{"compound": "Sn2BiKO6", "space_group": "P4/mmm", "method": "MACE-MPA-0 (machine-learned potential)", "elastic constant C44 [GPa]": 64.74, "Poisson's ratio (Hill average)": 0.278, "longitudinal speed of sound in a polycrystal [km/s]": 5.846, "transverse speed of sound in a polycrystal [km/s]": 3.244, "elastic Debye temperature [K]": 449.4}